Relaxed structures from a DFT study of interstitial H in amorphous Sn-Zn oxide (Sn:Zn = 1:1)

They can include metastable forms and reference structures, such as a clean host or a free molecule. Learned potentials proposed many of the starting structures, and made any amorphous part.

A periodic cell (HO93Sn31Zn31, charge +1), relaxed in r2SCAN:
156
Lattice="12.501 0 0 0 12.501 0 0 0 12.501" pbc="T T T"
Zn 2.696 0.452 0.167
O 1.221 11.697 0.182
Zn 5.143 3.108 0.265
O 5.666 1.129 0.371
Zn 10.593 9.441 0.388
Zn 1.164 9.689 0.361
O 1.274 7.068 0.675
Zn 4.518 10.511 0.745
O 11.118 0.534 0.814
O 8.357 5.522 0.779
O 3.266 2.212 0.885
Sn 11.833 2.625 0.878
Zn 2.331 3.92 0.905
O 0.429 4.246 1.083
Sn 7.141 12.428 1.123
Sn 8.678 3.472 1.175
O 8.461 1.447 1.257
O 4.539 7.178 1.342
O 2.723 9.408 1.505
O 10.834 6.582 1.624
O 11.975 10.017 1.583
O 6.274 10.635 1.602
O 3.72 12.071 1.731
Zn 6.405 7.008 1.762
O 7.846 8.263 1.841
Sn 0.169 12.057 1.813
O 8.769 11.447 1.962
O 0.699 1.543 2.071
Sn 0.173 5.948 2.095
Sn 2.795 7.471 2.174
O 5.141 3.235 2.281
Sn 4.523 1.282 2.383
O 10.466 2.661 2.386
Sn 9.853 0.647 2.513
O 2.381 5.409 2.479
Zn 9.339 7.308 2.766
Zn 2.961 10.695 2.934
O 6.363 0.587 2.998
Sn 7.644 9.93 2.965
O 8.164 3.822 3.103
O 0.872 7.538 3.199
Zn 11.23 9.737 3.399
O 1.388 11.668 3.408
O 11.312 11.939 3.418
O 6.348 6.049 3.458
O 11.817 4.928 3.594
Sn 6.214 4.113 3.671
Zn 1.446 1.906 3.783
O 9.452 9.173 3.769
Zn 9.835 4.426 3.997
O 3.254 8.063 4.087
O 3.549 1.207 4.181
Zn 2.967 4.918 4.271
O 4.252 10.706 4.33
O 9.259 1.1 4.361
O 9.173 6.313 4.473
O 6.645 8.726 4.496
O 7.713 11.204 4.637
Sn 7.339 0.695 4.885
O 6.388 2.521 4.904
O 1.681 3.452 4.898
O 4.635 4.451 5.002
Zn 7.268 6.744 5.043
O 12.464 9.603 5.006
Sn 0.268 11.732 5.075
Sn 1.25 7.837 5.163
O 0.234 1.26 5.303
Sn 4.715 8.933 5.262
Sn 0.164 4.785 5.362
O 10.732 3.666 5.637
Zn 8.425 9.622 5.593
Sn 3.841 12.202 5.649
Zn 10.669 1.474 5.664
O 1.961 5.922 5.735
O 12.106 6.757 5.805
Zn 4.46 2.65 5.899
Zn 10.207 6.893 5.997
O 5.798 0.128 6.201
O 1.99 11.458 6.173
O 5.151 7.401 6.452
O 2.517 8.612 6.509
Zn 7.255 3.323 6.572
O 7.356 5.315 6.586
O 11.461 11.774 6.567
O 8.085 1.567 6.676
Zn 1.387 2.237 6.703
O 9.784 8.667 6.677
O 3.271 1.343 6.805
Zn 5.223 5.388 6.837
Zn 11.295 9.843 6.824
O 4.547 10.427 6.876
O 0.292 4.055 7.246
O 7.428 9.706 7.279
O 5.44 3.466 7.356
Sn 6.322 11.259 7.634
O 10.664 1.678 7.688
Sn 10.802 3.729 7.686
Sn 2.122 10.142 7.74
Zn 1.902 5.5 7.77
O 10.216 5.716 7.809
Zn 4.028 7.717 7.995
O 0.26 9.587 8.116
Zn 11.966 0.254 8.276
O 8.879 3.518 8.386
O 3.89 5.852 8.358
Sn 8.203 5.487 8.546
Sn 8.673 1.453 8.626
O 1.04 1.596 8.635
O 7.697 7.342 8.617
Sn 8.879 8.88 8.574
O 7.905 12.08 8.591
Zn 3.027 1.048 8.785
O 10.04 10.59 8.783
O 2.419 3.828 8.905
O 2.67 11.615 8.99
O 3.242 9.045 9.074
Zn 5.676 3.077 9.165
O 0.906 6.464 9.161
Zn 11.466 6.507 9.16
O 10.642 8.2 9.447
O 5.455 11.541 9.402
O 6.537 4.846 9.527
O 11.586 3.785 9.641
O 7.003 1.807 9.78
Sn 11.704 9.901 9.881
O 12.39 11.784 9.853
O 4.323 1.876 10.001
Sn 0.962 3.04 10.094
O 9.745 0.725 10.213
Sn 3.519 4.972 10.189
Sn 3.895 10.554 10.21
O 7.931 9.62 10.267
H 10.989 3.742 10.416
Sn 8.847 11.407 10.362
O 8.869 5.576 10.605
Sn 5.718 0.602 10.816
O 3.08 6.789 10.952
Sn 1.075 6.954 11.133
O 11.76 6.101 11.202
O 0.551 8.946 11.165
Zn 11.511 0.247 11.276
O 1.992 4.264 11.406
Sn 7.017 5.19 11.463
O 10.487 10.761 11.47
O 4.03 12.056 11.524
O 0.121 1.965 11.58
O 4.894 4.62 11.579
O 7.322 12.023 11.621
Zn 7.815 8.37 11.713
O 4.56 9.428 11.665
O 6.459 7.05 11.94
Zn 4.558 7.536 11.938
O 9.623 8.026 12.188
Sn 10.073 6.058 12.259
O 7.103 3.434 12.397
O 10.323 3.817 12.487

A periodic cell (HO93Sn31Zn31, charge +1), relaxed in HSE06:
156
Lattice="12.501 0 0 0 12.501 0 0 0 12.501" pbc="T T T"
Zn 2.761 0.436 0.2
O 1.259 11.713 0.218
O 5.689 1.117 0.342
Zn 5.148 3.091 0.265
Zn 10.57 9.465 0.373
Zn 1.165 9.708 0.38
O 1.255 7.069 0.685
Zn 4.548 10.512 0.733
O 11.108 0.521 0.796
Sn 11.786 2.639 0.817
O 8.34 5.52 0.76
O 3.294 2.196 0.944
Zn 2.3 3.874 0.921
O 0.404 4.235 1.099
Sn 7.162 12.438 1.104
O 8.472 1.461 1.24
Sn 8.66 3.482 1.167
O 4.52 7.157 1.345
O 2.726 9.394 1.522
O 10.824 6.564 1.635
O 11.961 10.046 1.567
O 6.301 10.651 1.591
Zn 6.371 7.028 1.816
Sn 0.16 12.075 1.799
O 3.777 12.076 1.759
O 7.818 8.257 1.894
O 0.648 1.577 2.011
O 8.776 11.464 1.954
Sn 0.168 5.945 2.098
Sn 2.783 7.462 2.177
O 5.201 3.212 2.28
Sn 4.562 1.28 2.426
O 10.478 2.644 2.36
Sn 9.855 0.659 2.495
O 2.36 5.413 2.487
Zn 9.334 7.327 2.788
Zn 2.966 10.711 2.928
O 6.418 0.596 2.973
Sn 7.647 9.946 2.958
O 8.181 3.857 3.081
O 0.871 7.536 3.202
Zn 11.232 9.787 3.398
O 1.388 11.691 3.379
O 11.329 11.976 3.405
O 6.345 6.03 3.489
O 11.848 4.929 3.604
Zn 0.939 2.164 3.738
Sn 6.231 4.104 3.675
O 9.457 9.202 3.748
Zn 9.829 4.464 4.017
O 3.26 8.023 4.087
O 9.262 1.068 4.348
O 3.816 1.196 4.286
Zn 2.948 4.913 4.291
O 4.22 10.671 4.357
O 9.162 6.346 4.5
O 6.627 8.742 4.504
O 7.712 11.203 4.617
Sn 7.346 0.685 4.869
O 6.486 2.537 4.897
O 1.605 3.48 4.898
O 4.631 4.412 4.982
O 12.487 9.641 4.995
Zn 7.248 6.741 5.07
Sn 1.266 7.845 5.148
Sn 0.321 11.746 5.058
O 0.184 1.261 5.317
Sn 4.702 8.913 5.263
Sn 0.128 4.848 5.407
Zn 8.405 9.611 5.576
O 10.739 3.804 5.66
Sn 3.88 12.181 5.673
Zn 10.572 1.175 5.784
Zn 4.494 2.581 5.843
O 1.942 5.935 5.752
O 12.111 6.814 5.805
Zn 10.204 6.897 6.029
O 5.842 0.106 6.213
O 2.005 11.461 6.176
O 5.149 7.386 6.442
O 2.522 8.633 6.477
O 11.454 11.811 6.518
Zn 7.282 3.298 6.588
O 7.351 5.304 6.611
O 8.145 1.526 6.669
Zn 1.407 2.24 6.679
O 9.796 8.695 6.664
O 3.265 1.31 6.82
Zn 5.215 5.332 6.843
Zn 11.322 9.859 6.801
O 4.565 10.432 6.88
O 5.448 3.408 7.331
O 0.288 4.07 7.263
O 7.442 9.713 7.278
Sn 6.339 11.252 7.64
O 10.67 1.68 7.717
Sn 10.8 3.724 7.668
Sn 2.15 10.132 7.73
Zn 1.891 5.515 7.799
O 10.213 5.713 7.834
Zn 4.093 7.693 8.022
O 0.279 9.637 8.106
Zn 11.997 0.269 8.292
O 8.882 3.509 8.368
O 3.897 5.836 8.396
Sn 8.21 5.484 8.546
Sn 8.905 8.893 8.546
Sn 8.668 1.454 8.636
O 1.049 1.604 8.636
O 7.75 7.345 8.607
O 7.908 12.08 8.593
Zn 3.034 1.028 8.78
O 10.054 10.602 8.765
O 2.397 3.846 8.923
O 2.676 11.585 9
O 3.279 9.042 9.051
Zn 5.676 3.061 9.154
O 0.89 6.476 9.198
Zn 11.442 6.5 9.197
O 10.659 8.227 9.437
O 5.47 11.523 9.402
O 6.565 4.825 9.514
O 11.582 3.801 9.628
O 7.009 1.792 9.775
Sn 11.709 9.917 9.866
O 12.387 11.787 9.864
O 4.34 1.839 9.995
Sn 0.942 3.041 10.076
O 9.727 0.717 10.207
Sn 3.478 4.961 10.219
O 7.945 9.621 10.221
Sn 3.913 10.544 10.202
Sn 8.846 11.401 10.34
H 10.987 3.756 10.398
O 8.862 5.592 10.608
Sn 5.733 0.588 10.81
O 3.035 6.756 10.994
Sn 1.044 6.991 11.149
O 11.741 6.124 11.235
O 0.541 8.967 11.17
Zn 11.472 0.252 11.265
O 2 4.17 11.42
Sn 7.013 5.181 11.445
O 10.473 10.753 11.437
O 0.059 1.984 11.541
O 4.895 4.585 11.537
O 4.062 12.028 11.525
Zn 7.814 8.32 11.61
O 7.339 12.012 11.608
O 4.519 9.41 11.661
O 6.442 7.032 11.88
Zn 4.547 7.519 11.942
O 9.592 8.027 12.214
Sn 10.049 6.071 12.276
O 7.103 3.443 12.386
O 10.292 3.83 12.482

A periodic cell (HO93Sn31Zn31, charge +1), relaxed in r2SCAN:
156
Lattice="12.501 0 0 0 12.501 0 0 0 12.501" pbc="T T T"
Zn 2.694 0.486 0.137
O 1.179 11.697 0.131
Zn 5.121 3.107 0.25
O 5.697 1.101 0.366
Zn 1.03 9.551 0.389
Zn 10.187 9.956 0.635
O 8.56 5.449 0.68
O 1.245 7.099 0.671
Zn 4.496 10.545 0.708
O 11.174 0.41 0.826
O 3.27 2.249 0.832
Sn 11.804 2.511 0.775
Zn 2.235 3.915 0.834
Sn 8.752 3.398 1.125
O 0.317 4.202 1.075
Sn 7.159 12.374 1.119
O 8.462 1.362 1.337
O 4.483 7.196 1.345
O 2.677 9.43 1.476
O 10.826 6.737 1.614
O 11.945 10.036 1.594
O 6.291 10.591 1.578
O 3.683 12.092 1.728
Zn 6.317 7.055 1.81
O 8.883 11.278 1.825
Sn 0.224 11.996 1.87
O 0.742 1.497 1.986
O 7.828 8.178 1.958
Sn 0.119 5.946 2.054
Sn 2.739 7.485 2.17
O 5.148 3.216 2.263
Sn 4.528 1.278 2.397
O 10.553 2.581 2.411
O 2.32 5.408 2.428
Sn 9.911 0.594 2.517
Zn 9.355 7.29 2.854
Zn 3.001 10.665 2.943
O 6.37 0.53 2.974
O 8.202 3.841 3.029
Sn 7.628 9.874 2.988
O 0.839 7.537 3.193
Zn 11.31 9.636 3.423
O 1.435 11.651 3.448
O 6.359 6.045 3.462
O 11.351 11.919 3.462
Sn 6.242 4.112 3.622
O 11.755 4.966 3.58
Zn 1.063 2.095 3.698
O 9.491 9.174 3.787
Zn 9.809 4.432 4.024
O 3.229 8.105 4.069
Zn 2.967 4.903 4.2
O 9.268 1.063 4.343
O 3.758 1.216 4.268
O 4.262 10.71 4.356
O 9.154 6.305 4.535
O 6.616 8.732 4.516
O 7.766 11.212 4.566
Sn 7.338 0.697 4.841
O 6.443 2.539 4.848
O 1.638 3.481 4.791
O 4.629 4.435 4.946
O 0.021 9.595 5.013
Zn 7.23 6.772 5.075
Sn 0.29 11.747 5.099
Sn 1.293 7.841 5.159
O 0.175 1.283 5.299
Sn 0.162 4.836 5.33
Sn 4.698 8.945 5.297
Zn 8.555 9.694 5.576
Zn 10.618 1.543 5.669
O 10.746 3.684 5.67
O 1.985 5.929 5.683
Sn 3.871 12.204 5.694
Zn 4.451 2.619 5.813
O 12.124 6.786 5.797
Zn 10.219 6.874 6.044
O 5.853 0.135 6.212
O 2.005 11.464 6.205
O 5.127 7.382 6.443
Zn 7.237 3.352 6.526
O 2.56 8.647 6.512
O 8.091 1.594 6.612
O 7.302 5.326 6.57
O 11.52 11.723 6.611
Zn 1.388 2.227 6.683
O 9.843 8.679 6.685
O 3.252 1.35 6.827
Zn 5.169 5.358 6.783
Zn 11.391 9.787 6.813
O 4.607 10.449 6.901
O 0.39 4.05 7.164
O 7.534 9.793 7.231
O 5.417 3.433 7.313
Sn 6.383 11.286 7.646
O 10.626 1.664 7.701
Sn 10.861 3.743 7.741
Zn 1.866 5.428 7.776
O 10.192 5.737 7.778
Sn 2.112 10.155 7.782
Zn 3.971 7.68 7.978
O 0.29 9.469 8.133
Zn 11.989 0.261 8.274
O 8.864 3.565 8.328
O 3.831 5.81 8.32
Sn 8.632 1.542 8.547
Sn 8.189 5.529 8.503
O 7.659 7.388 8.478
O 0.985 1.608 8.618
Sn 8.905 8.874 8.551
O 8 12.136 8.608
Zn 2.978 1.114 8.815
O 10.082 10.578 8.825
O 2.462 3.728 8.99
O 2.732 11.63 9.001
Zn 5.652 3.089 9.137
O 3.274 9.052 9.072
O 0.878 6.395 9.179
Zn 11.412 6.328 9.275
O 5.527 11.557 9.416
O 6.569 4.841 9.532
O 10.604 8.122 9.495
O 11.593 3.961 9.571
O 7.018 1.844 9.775
O 12.468 11.662 9.764
Sn 11.718 9.793 9.899
O 4.349 1.861 10.015
Sn 0.817 3.146 10.045
O 9.735 0.896 10.239
Sn 3.5 4.988 10.193
O 7.895 9.676 10.18
Sn 3.963 10.544 10.197
Sn 8.912 11.418 10.351
O 8.836 5.821 10.576
Sn 5.745 0.617 10.82
O 3.122 6.845 10.902
H 9.679 1.528 10.991
Sn 1.103 6.846 11.139
O 0.594 8.878 11.13
O 11.702 6.174 11.313
O 1.829 4.524 11.381
Zn 12.164 12.481 11.429
Sn 7.069 5.189 11.462
O 10.547 10.857 11.45
O 4.054 12.024 11.546
O 0.357 1.898 11.578
O 4.887 4.613 11.552
Zn 7.638 8.463 11.612
O 4.722 9.434 11.64
O 7.409 12.063 11.604
Zn 4.557 7.544 11.944
O 6.466 7.022 12.021
Sn 9.996 6.488 12.223
O 10.19 3.152 12.271
O 9.449 8.388 12.28
O 7.086 3.461 12.449

A periodic cell (HO93Sn31Zn31, charge +1), relaxed in HSE06:
156
Lattice="12.501 0 0 0 12.501 0 0 0 12.501" pbc="T T T"
Zn 2.729 0.47 0.149
Zn 5.123 3.101 0.24
O 1.182 11.717 0.156
O 5.713 1.094 0.337
Zn 1.026 9.578 0.403
Zn 10.187 9.961 0.623
O 8.559 5.444 0.671
O 1.231 7.084 0.683
Zn 4.522 10.549 0.692
O 11.168 0.412 0.825
Sn 11.787 2.515 0.775
Zn 2.217 3.893 0.837
O 3.285 2.236 0.861
Sn 8.735 3.405 1.123
O 0.304 4.193 1.104
Sn 7.172 12.386 1.105
O 8.466 1.372 1.329
O 4.469 7.196 1.354
O 2.667 9.417 1.487
O 10.824 6.712 1.627
O 11.937 10.066 1.596
O 6.308 10.614 1.574
O 3.716 12.09 1.729
O 8.877 11.3 1.829
Zn 6.291 7.067 1.855
Sn 0.21 12.02 1.876
O 0.719 1.512 1.981
O 7.803 8.188 1.978
Sn 0.118 5.939 2.067
Sn 2.726 7.48 2.172
O 5.179 3.195 2.259
Sn 4.548 1.273 2.401
O 10.563 2.56 2.417
O 2.314 5.415 2.437
Sn 9.905 0.599 2.51
Zn 9.346 7.309 2.86
Zn 2.988 10.679 2.932
O 6.391 0.541 2.958
O 8.205 3.853 3.018
Sn 7.618 9.888 2.987
O 0.841 7.524 3.198
Zn 11.3 9.686 3.433
O 1.423 11.668 3.44
O 6.362 6.019 3.479
O 11.351 11.938 3.464
Sn 6.244 4.096 3.622
O 11.765 4.972 3.599
Zn 0.939 2.142 3.696
O 9.48 9.197 3.773
Zn 9.803 4.46 4.036
O 3.225 8.089 4.069
Zn 2.955 4.895 4.214
O 9.259 1.046 4.334
O 3.827 1.19 4.274
O 4.234 10.694 4.361
O 9.15 6.327 4.548
O 6.588 8.745 4.496
O 7.752 11.215 4.555
Sn 7.339 0.694 4.833
O 6.477 2.542 4.846
O 1.603 3.49 4.793
O 4.63 4.409 4.935
O 0.038 9.604 5.003
Zn 7.216 6.766 5.089
Sn 1.299 7.839 5.149
Sn 0.308 11.752 5.101
O 0.16 1.278 5.305
Sn 0.158 4.855 5.347
Sn 4.689 8.94 5.282
Zn 8.565 9.712 5.57
Zn 10.598 1.55 5.67
O 10.741 3.692 5.682
O 1.973 5.934 5.689
Sn 3.885 12.19 5.69
Zn 4.473 2.596 5.813
O 12.132 6.8 5.796
Zn 10.225 6.886 6.058
O 5.865 0.117 6.203
O 2.019 11.458 6.201
O 5.123 7.38 6.42
Zn 7.239 3.343 6.54
O 2.551 8.65 6.497
O 8.096 1.577 6.609
O 7.303 5.32 6.587
O 11.553 11.715 6.609
Zn 1.387 2.231 6.677
O 9.859 8.7 6.679
O 3.253 1.33 6.811
Zn 5.17 5.338 6.793
Zn 11.428 9.78 6.813
O 4.625 10.445 6.882
O 0.376 4.061 7.165
O 7.548 9.801 7.228
O 5.42 3.419 7.319
Sn 6.391 11.279 7.634
O 10.62 1.668 7.703
Sn 10.859 3.738 7.743
Zn 1.854 5.434 7.796
O 10.196 5.726 7.788
Sn 2.127 10.146 7.771
Zn 3.998 7.673 7.973
O 0.312 9.488 8.152
Zn 11.996 0.264 8.274
O 8.867 3.556 8.319
O 3.828 5.811 8.348
Sn 8.63 1.535 8.538
Sn 8.203 5.526 8.502
O 7.709 7.385 8.454
Sn 8.924 8.885 8.536
O 0.993 1.617 8.623
O 7.995 12.133 8.602
Zn 2.982 1.097 8.799
O 10.084 10.585 8.821
O 2.443 3.746 9.003
O 2.737 11.608 8.995
O 3.302 9.059 9.05
Zn 5.662 3.09 9.151
O 0.873 6.397 9.214
Zn 11.403 6.333 9.292
O 5.539 11.54 9.403
O 6.606 4.836 9.53
O 10.618 8.146 9.481
O 11.598 3.952 9.561
O 7.026 1.827 9.767
O 12.456 11.669 9.777
Sn 11.715 9.81 9.898
O 4.364 1.828 9.998
Sn 0.811 3.147 10.045
O 9.716 0.886 10.225
Sn 3.456 4.999 10.211
O 7.915 9.665 10.163
Sn 3.977 10.541 10.18
Sn 8.906 11.411 10.334
O 8.839 5.838 10.583
Sn 5.757 0.602 10.803
O 3.088 6.834 10.94
H 9.66 1.51 10.973
O 0.572 8.891 11.146
Sn 1.076 6.877 11.156
O 11.692 6.187 11.328
O 1.82 4.484 11.393
O 10.526 10.845 11.432
Zn 12.182 12.496 11.439
O 4.883 4.579 11.495
Sn 7.078 5.193 11.45
O 4.072 12.011 11.529
O 0.328 1.919 11.575
Zn 7.659 8.431 11.581
O 4.689 9.428 11.628
O 7.416 12.053 11.594
O 6.458 7.009 11.991
Zn 4.553 7.54 11.951
Sn 9.995 6.479 12.244
O 10.182 3.174 12.297
O 9.446 8.367 12.305
O 7.084 3.484 12.445

A periodic cell (HO93Sn31Zn31, charge +1), relaxed in r2SCAN:
156
Lattice="12.501 0 0 0 12.501 0 0 0 12.501" pbc="T T T"
O 7.117 3.755 0.14
O 10.314 3.875 0.097
Zn 2.702 0.482 0.172
O 1.238 11.706 0.181
O 5.707 1.213 0.335
Zn 5.161 3.147 0.307
Zn 10.709 9.336 0.373
Zn 1.216 9.688 0.376
O 1.388 7.124 0.689
Zn 4.54 10.549 0.732
O 11.115 0.548 0.815
O 3.279 2.255 0.867
Sn 11.836 2.637 0.883
Zn 2.3 3.928 0.858
Sn 7.155 0.004 1.132
O 0.424 4.269 1.134
O 8.464 1.543 1.292
O 8.708 5.67 1.301
O 4.598 7.173 1.324
Sn 8.736 3.574 1.367
O 2.81 9.459 1.508
O 12.022 10.012 1.593
O 6.273 10.713 1.612
Zn 6.472 6.948 1.732
O 11.073 6.916 1.652
O 7.802 8.366 1.677
O 3.725 12.13 1.744
Sn 0.166 12.05 1.807
O 0.717 1.536 2.04
O 8.761 11.511 1.977
Sn 0.28 6.005 2.128
Sn 2.884 7.521 2.188
O 5.125 3.257 2.318
Sn 4.513 1.317 2.422
O 10.511 2.666 2.445
Sn 9.863 0.677 2.529
O 2.415 5.45 2.454
Zn 9.317 7.237 2.687
Sn 7.659 9.963 2.936
O 6.364 0.622 3.002
Zn 2.992 10.748 2.951
O 0.973 7.599 3.218
O 8.165 3.75 3.297
O 6.354 6.03 3.421
Zn 11.221 9.698 3.384
O 1.39 11.681 3.414
O 11.311 11.938 3.414
O 11.784 5.018 3.579
Sn 6.207 4.103 3.724
O 9.421 9.14 3.705
Zn 1.427 1.886 3.768
Zn 9.815 4.49 4.119
O 3.338 8.074 4.104
O 3.554 1.221 4.224
Zn 2.968 4.932 4.231
O 9.249 1.075 4.386
O 4.27 10.736 4.36
O 9.182 6.365 4.485
O 6.669 8.721 4.483
O 7.694 11.179 4.659
O 1.687 3.469 4.795
Sn 7.325 0.674 4.899
O 6.305 2.472 4.926
O 4.617 4.468 5.003
Zn 7.283 6.782 4.957
O 12.437 9.602 5.012
Sn 0.252 11.719 5.075
Sn 1.264 7.851 5.186
O 0.231 1.255 5.299
Sn 0.185 4.785 5.311
Sn 4.745 8.954 5.286
Zn 8.366 9.584 5.622
Zn 10.664 1.468 5.678
O 10.771 3.66 5.653
O 1.984 5.932 5.702
Sn 3.836 12.203 5.701
O 12.139 6.758 5.808
Zn 4.38 2.647 5.875
Zn 10.258 6.942 5.99
O 5.801 0.106 6.244
O 1.979 11.448 6.184
O 7.286 5.29 6.445
O 5.16 7.423 6.491
O 2.518 8.625 6.533
Zn 7.166 3.243 6.578
O 11.448 11.781 6.575
O 8.059 1.54 6.696
Zn 1.35 2.216 6.716
O 9.739 8.668 6.702
O 3.228 1.345 6.835
Zn 5.134 5.405 6.783
Zn 11.245 9.864 6.858
O 4.559 10.413 6.904
O 0.38 4.04 7.163
O 5.374 3.481 7.339
O 7.408 9.628 7.365
O 10.648 1.672 7.697
Sn 10.861 3.73 7.712
Zn 1.852 5.457 7.747
O 10.178 5.728 7.728
Sn 6.34 11.229 7.666
Sn 2.095 10.157 7.769
Zn 3.944 7.713 7.983
O 0.244 9.578 8.11
Zn 11.954 0.25 8.3
O 8.877 3.522 8.341
Sn 8.178 5.456 8.272
O 3.83 5.835 8.316
Sn 8.688 1.448 8.641
O 7.913 12.07 8.626
O 0.954 1.618 8.659
Sn 8.896 8.816 8.664
Zn 2.921 1.095 8.839
O 10.039 10.531 8.817
O 2.401 3.747 8.936
O 7.779 7.231 8.88
O 2.68 11.627 9.009
Zn 5.624 3.007 9.117
O 3.207 9.05 9.099
O 0.938 6.419 9.206
Zn 11.457 6.324 9.296
O 6.602 4.806 9.386
O 10.701 8.116 9.423
O 5.476 11.518 9.431
O 11.555 4.029 9.554
O 7.027 1.85 9.823
Sn 11.722 9.846 9.9
O 12.389 11.744 9.856
O 4.329 1.813 9.984
Sn 0.773 3.175 10.06
Sn 3.439 4.972 10.147
O 9.765 0.697 10.22
Sn 3.902 10.549 10.223
O 7.967 9.582 10.374
Sn 8.873 11.379 10.399
Sn 5.733 0.589 10.819
H 9.378 4.435 10.786
O 8.979 5.329 10.782
O 3.168 6.805 10.935
Sn 1.146 6.931 11.165
O 0.587 8.928 11.186
Zn 11.552 0.244 11.277
Sn 6.899 5.168 11.292
O 11.82 6.123 11.324
O 1.89 4.412 11.393
O 4.907 4.492 11.407
O 10.522 10.716 11.496
O 0.102 2.011 11.575
O 4.058 12.028 11.573
O 7.349 12.044 11.643
O 4.651 9.43 11.652
Zn 4.625 7.555 11.938
O 6.556 6.967 11.991
Zn 7.833 8.479 11.985
O 9.673 7.975 12.129
Sn 10.213 6.085 12.475

A periodic cell (HO93Sn31Zn31, charge +1), relaxed in HSE06:
156
Lattice="12.501 0 0 0 12.501 0 0 0 12.501" pbc="T T T"
O 7.116 3.777 0.142
O 10.287 3.878 0.074
Zn 2.763 0.461 0.196
O 1.27 11.721 0.216
O 5.734 1.205 0.296
Zn 5.172 3.128 0.311
Zn 10.695 9.371 0.362
Zn 1.218 9.711 0.394
O 1.374 7.12 0.697
Zn 4.567 10.54 0.724
O 11.104 0.54 0.798
Sn 11.791 2.649 0.817
O 3.306 2.234 0.918
Zn 2.263 3.863 0.851
Sn 7.168 0.014 1.114
O 0.402 4.253 1.149
O 8.468 1.555 1.28
O 8.727 5.663 1.3
O 4.566 7.162 1.333
Sn 8.728 3.584 1.359
O 2.812 9.451 1.521
O 12.012 10.043 1.582
O 6.301 10.725 1.601
O 11.081 6.887 1.661
O 7.777 8.361 1.705
Zn 6.424 6.982 1.778
Sn 0.156 12.07 1.794
O 3.781 12.132 1.763
O 0.668 1.569 1.983
O 8.766 11.528 1.964
Sn 0.286 5.994 2.138
Sn 2.861 7.52 2.198
O 5.17 3.23 2.325
O 10.516 2.66 2.408
Sn 9.863 0.69 2.51
Sn 4.539 1.312 2.47
O 2.389 5.464 2.482
Zn 9.31 7.245 2.685
Sn 7.671 9.976 2.923
Zn 2.995 10.765 2.946
O 6.405 0.628 2.981
O 0.964 7.607 3.223
O 8.177 3.775 3.279
O 6.351 6.01 3.439
Zn 11.227 9.734 3.385
O 1.385 11.696 3.386
O 11.325 11.979 3.4
O 11.815 5.02 3.595
Zn 0.979 2.116 3.72
Sn 6.22 4.091 3.729
O 9.427 9.165 3.679
Zn 9.81 4.518 4.132
O 3.334 8.056 4.108
O 3.771 1.198 4.314
Zn 2.953 4.925 4.259
O 9.249 1.053 4.368
O 4.247 10.705 4.38
O 9.177 6.394 4.495
O 6.658 8.729 4.482
O 7.699 11.177 4.633
O 1.62 3.493 4.807
Sn 7.332 0.661 4.882
O 6.396 2.483 4.927
O 4.619 4.431 4.993
Zn 7.27 6.776 4.967
O 12.455 9.638 5.006
Sn 0.299 11.731 5.058
Sn 1.277 7.86 5.176
O 0.191 1.255 5.309
Sn 4.742 8.941 5.279
Sn 0.153 4.843 5.358
Zn 8.351 9.58 5.608
O 10.78 3.771 5.678
O 1.966 5.946 5.717
Sn 3.869 12.184 5.717
Zn 10.583 1.211 5.782
O 12.141 6.81 5.813
Zn 4.436 2.587 5.854
Zn 10.253 6.952 6.007
O 5.838 0.079 6.245
O 1.993 11.448 6.187
O 7.293 5.29 6.46
O 5.149 7.412 6.473
O 2.507 8.633 6.523
O 11.441 11.818 6.528
Zn 7.219 3.22 6.592
O 8.112 1.485 6.687
Zn 1.376 2.231 6.69
O 9.748 8.693 6.694
O 3.235 1.315 6.846
Zn 5.139 5.362 6.792
Zn 11.262 9.884 6.839
O 4.576 10.409 6.901
O 0.38 4.054 7.179
O 5.412 3.44 7.327
O 7.421 9.635 7.363
O 10.647 1.674 7.726
Sn 10.858 3.726 7.7
Sn 6.352 11.22 7.668
Zn 1.852 5.463 7.773
O 10.174 5.729 7.757
Sn 2.112 10.149 7.763
Zn 3.976 7.697 7.987
O 0.251 9.629 8.107
Zn 11.984 0.265 8.31
O 8.863 3.512 8.296
Sn 8.183 5.455 8.271
O 3.845 5.825 8.352
Sn 8.682 1.44 8.646
O 0.97 1.625 8.649
Sn 8.914 8.824 8.645
O 7.908 12.065 8.632
Zn 2.935 1.07 8.827
O 10.041 10.539 8.802
O 2.389 3.769 8.937
O 7.814 7.236 8.854
O 2.682 11.599 9.018
Zn 5.627 3.002 9.121
O 3.232 9.05 9.082
O 0.933 6.427 9.241
Zn 11.446 6.327 9.307
O 6.633 4.8 9.39
O 10.712 8.142 9.424
O 5.485 11.502 9.424
O 11.555 4.016 9.535
O 7.034 1.835 9.812
Sn 11.717 9.866 9.888
O 12.378 11.751 9.864
O 4.346 1.78 9.975
Sn 0.766 3.167 10.033
O 9.74 0.688 10.215
Sn 3.406 4.963 10.173
Sn 3.919 10.541 10.213
O 7.983 9.573 10.349
Sn 8.864 11.37 10.382
Sn 5.749 0.575 10.807
H 9.366 4.453 10.829
O 8.965 5.342 10.808
O 3.121 6.771 10.975
Sn 1.114 6.976 11.178
O 0.573 8.953 11.192
Zn 11.506 0.258 11.261
Sn 6.889 5.168 11.289
O 11.81 6.133 11.337
O 1.899 4.309 11.396
O 4.908 4.466 11.374
O 0.052 2.023 11.536
O 10.505 10.713 11.466
O 4.617 9.413 11.645
O 4.087 12.005 11.566
O 7.358 12.03 11.631
Zn 4.599 7.541 11.947
Zn 7.827 8.44 11.941
O 6.532 6.958 11.969
O 9.663 7.979 12.169
Sn 10.211 6.096 12.489
